Calculated properties

A C atom (in C2H6In; bonded to 3 H and In; one of 2 alike) of the adsorbed product of the step O-H* + InMe3 → O-InMe2* + CH4 on α-quartz SiO2(0001) with a geminal silanol surface concentration of 9.7 × 10¹⁴ cm⁻² (areal coverage of 0.70 per square nanometer) was studied in r²SCAN ΔSCF on r²SCAN+rVV10 geometries (remark: its lab check passed, but had no case like this; the product may have lower forms), where its C 1s binding energy (referenced to the vacuum level of the adsorbate-free surface, calibrated to one measured line) equals 289.41 eV.
interstitial H in amorphous Sn-Zn oxide (Sn:Zn = 1:1) (mean over sites) was studied in HISS (remark: a learned potential made the glass; not checked against measurements), where its position of the (+1/-1) defect level below the bottom of the conduction band (hydride centres only in the -1 state) equals -0.72 eV.
oxygen vacancy (V_O) in amorphous indium tin oxide with In:Sn = 9:1 was studied in DFT-HSE06 (remark: a learned potential made the glass; not checked against measurements; the RPA puts such levels lower in energy; some of its traps are shallow in r2SCAN, and may ionise in a larger cell; leaves out sites that trap nothing; at some sites another trap is over 1 eV lower), where its site-to-site standard deviation of the +2/0 thermodynamic transition level equals 0.49 eV, its site-to-site variation (standard deviation) of the +2/0 level, after any energetically favorable hop at each charge equals 0.44 eV and its standard deviation among sites of the +2/0 charge transition level, both charge states confined to one site equals 0.45 eV.
the aqueous cleavage of the Si-N bond of Si(OH)3-NHSiH3 (a cluster model of silicon nitride) by water (4 further explicit waters, in pure water, associative path) was studied in r²SCAN-D4/SMD//B3LYP-D4 (remark: this method missed its lab check; in ωB97M-V/SMD it lies below a neighboring minimum, so is no barrier from that side), where its TS2 free energy referenced to the free reactants (H-transfer step, T = 25 °C) equals 65.2 kJ mol⁻¹ and its Gibbs energy ΔG of transition state 3 (involving 2 hydrogen transfers) at 25 °C referenced to the reactants at infinite separation equals 59.3 kJ mol⁻¹.
the elementary step N2H4(ad) → NH2NH(ad) + H(ad) on acac-modified Mo(321) (ligand density 1.8 nm⁻²) (1.67 nm² cell, acac: acetylacetonate) was studied in RPBE//rev-vdW-DF2 (remark: the layer has a lower arrangement that the search missed), where its barrier height from the adsorbed reactant to the transition state equals 0.66 eV and its reverse Ea relative to isolated adsorbed products equals 1.27 eV.
Within harmonic transition-state theory on RPBE//rev-vdW-DF2, Me-amd(ads) + O(ads) → CH3NC(CH3)NCH2(ads) + OH(ads) on Cu(111) (Me-amd: N,N'-dimethylacetamidinate) is found to have a log10(kf/s⁻¹) at 200 °C, per site at unit coverages of 3.5, a log10(kf/s⁻¹) at 300 °C, per site at unit coverages of 5.0, a log10(kf/s⁻¹) at 400 °C, per site at unit coverages of 6.1 and a base-10 logarithm of the per-site reverse rate constant in s⁻¹ at 300 °C and unit coverages of 7.1.
A C atom (bonded to 3 H and N; C-N 1.46 Å; one of 3 alike) of intact adsorbed Al(NMe2)3 on Ir(111), with a quarter layer of O in fcc hollows (2×2) (coverage 0.98 per nm²) was studied in r²SCAN+rVV10, where its minimum bond distance r_min(C–H) equals 1.09 Å, its largest bonded C–H distance equals 1.10 Å and its z coordinate relative to the highest non-hydrogen atom of the slab without adsorbate equals 2.8 Å.
Cr on Zr's site in HfZrO4 [Cmmm] was studied in DFT-HSE06 (remark: less sure for a partly filled d or f shell; the host's gap may be too narrow; this method missed its lab check), where its donor level (+1/0) above Ev equals 0.66 eV, its donor level (+1/0) below Ec equals 4.69 eV, its acceptor level (0/-1) above Ev equals 1.24 eV, its acceptor level (0/-1) below Ec equals 4.11 eV, its double acceptor level (-1/-2) above Ev equals 4.58 eV and its double acceptor level (-1/-2) below Ec equals 0.78 eV.
Within LAK on r²SCAN geometries, an In atom (neighbours O at 2.05, 2.13, 2.15, 2.28 and 2.29 Å; H at 1.92 Å; nearest metal In at 3.19 Å; 1.92 Å from the defect) at interstitial H (charge -1; as H on metal; nearest metals In at 1.9 Å, In at 2.1 Å, Ga at 2.3 Å, Ga at 2.6 Å and In at 2.8 Å) in amorphous oxide with a metal composition of In:Ga:Zn = 10:1:1 (remark: such values missed their lab check, which had only other elements; a learned potential made the glass; usually not the lowest form at this charge) is found to have a C_Q (e²qQ/h) of ¹¹⁵In of -146 MHz and a η (EFG) of 0.69.
Al(CH3CH(CH2)CH3)(CH3O) adsorbed at the Al termination of D0₂₃ ZrAl3(110) was studied in rev-vdW-DF2, where its net adsorbate charge (Bader partitioning of the electron density) equals -0.50 e, its adsorption-induced work function change at a coverage of one adsorbate per 1.47 nm² equals -0.30 eV and its highest harmonic vibrational frequency of the adsorbate equals 3022 1/cm.
adsorbed SiH4 reacting with adsorbed I to give adsorbed SiH3 plus adsorbed HI on the Si-terminated (110) surface of Mo3Si precovered with 5.9 I per nm² (periodic surface cell of 1.35 square nanometres) was studied in rev-vdW-DF2 (remark: this method missed its lab check on clean surfaces' barriers; the clean surface was searched harder than the layer; it binds differently on the clean surface), where its change in transition-state energy from the clean surface, with both energies relative to the gas equals 1.90 eV.
Within HSE06-D3(BJ)//r²SCAN+rVV10, the reaction O-H* + InMe3 → O-InMe2* + CH4 (first ligand exchange) on hydroxylated α-Al2O3(0001), with 5.1 terminal OH and 5.1 bridging OH per nm² (1.37 nm² cell) is found to have a theoretical thin-slab band gap with surface states for the starting surface of 6.73 eV, an E_HOMO − E_vac of the slab before the reaction step of -8.36 eV, a pre-reaction slab LUMO (vs. vacuum) of -1.63 eV, a theoretical gap between the highest occupied and lowest unoccupied levels of the thin slab at the transition state (surface states included) of 5.02 eV, a theoretical HOMO–LUMO gap of the thin slab after reaction (including surface states, any gaseous by-product removed) of 5.71 eV and a top of the slab's occupied states referenced to vacuum after the step once any gaseous product has left of -7.10 eV.
The recoil ejection of Ga from the surface of GaP(110) surface without adsorbates (single trajectory, Ga bonded to 3 P atoms of the slab and 0.60 Å lower than the highest atom, given 7.103 eV of kinetic energy along the outward normal, 1.25 nm² supercell, T = 0 K) was studied in r²SCAN molecular dynamics, where its magnetization integrated over the atomic spheres of the Ga at 109.97 fs equals 0.00 μ_B, its magnetization integrated over the atomic spheres of the Ga at 134.38 fs equals 0.00 μ_B and its magnetization integrated over the atomic spheres of the Ga at 159.42 fs equals 0.00 μ_B.
Within r²SCAN + T-matrix and Boltzmann transport, a substitutional As impurity at the O site (As(O)) in alpha-gallia [R-3c, rhombohedral] (q = +5, As relaxed off-site to a vacancy–interstitial-like geometry, no electron–phonon scattering, defect density 1e20 cm⁻³, T = 300 K, relaxation time approximation) (remark: this method missed its lab check on dopants that give free carriers; the defect's scattering is probably a little low; rough, as a distortion around the defect is nearly unstable) is found to have a cut-off frequency below which phonon modes account for 50% of the lattice heat conduction of 2.6 THz and a MFP at the 50% point of the phonon thermal conductivity accumulation function of 22 nm.
Within DFT-r2SCAN, a Ga atom (bonded to 4 O; 3.45 Å from the defect) at an O vacancy holding one H (charge -1; as H on metal; the missing O was bonded to 2 Ga and 2 Zn; nearest metals Zn at 1.8 Å, Zn at 2.2 Å, Ga at 2.7 Å, Ga at 3.1 Å and Ga at 3.4 Å) in amorphous In-Ga-Zn oxide (In:Ga:Zn = 1:3:6) (remark: such values missed their lab check; a learned potential made the glass; it may ionize in a larger cell; metals trap two of the electrons, and in HSE06 such forms are almost never as stable as charge +1) is found to have a ⁷¹Ga quadrupolar coupling constant C_Q of 18.6 MHz and a η (EFG) of 0.49.
A Zn atom (bonded to 4 O; 3.72 Å from the defect) at an O vacancy (charge 0; the missing O was bonded to 2 In and 2 Zn; nearest metals In at 1.2 Å, Zn at 2.0 Å, In at 2.5 Å, Zn at 2.7 Å and Zn at 3.6 Å) in amorphous In-Zn oxide (In:Zn = 1:5) was studied in LAK on r²SCAN geometries (remark: such values missed their lab check; a learned potential made the glass), where its ⁶⁷Zn quadrupolar coupling constant C_Q equals 9.0 MHz.